Simulation summary

r²SCAN+rVV10 gives InTaS₂ (space group P-3m1) a heat of formation of -0.97 eV atom⁻¹.
r²SCAN+U gives Fe₃Cr₇O₁₆ (space group Pm) a heat of formation of -2.06 eV atom⁻¹.
r²SCAN predicts that Nb₂N₃ (space group Pnma) has a heat of formation of -1.13 eV atom⁻¹.
r²SCAN+rVV10 predicts that VMnAs₂ (space group P-3m1) has a heat of formation of -0.54 eV atom⁻¹.
r²SCAN gives NpCoB4 (space group I4/mmm) a heat of formation of -0.52 eV atom⁻¹.
r²SCAN predicts that AlThSbO6 (space group P312) has a heat of formation of -2.92 eV atom⁻¹.
In the lab, In(OH)3 (Im-3) shows a formation enthalpy of -895.4 kJ/mol (298 K). r²SCAN+rVV10 gives In(OH)₃ (space group R3c) a heat of formation of -1.37 eV atom⁻¹.
r²SCAN+rVV10 gives Sn₂IF₃ (space group Cmcm) a heat of formation of -1.98 eV atom⁻¹.
r²SCAN+U gives BiFeF₆ (space group R-3) a heat of formation of -2.58 eV atom⁻¹.
r²SCAN predicts that LiFe₄P (space group I422) has a heat of formation of -0.05 eV atom⁻¹.
r²SCAN+U predicts that Cr₃F₈ (space group C2/m) has a heat of formation of -2.92 eV atom⁻¹.
r²SCAN predicts that Y₃CoPd₂Sn₃ (space group P-62m) has a heat of formation of -0.82 eV atom⁻¹.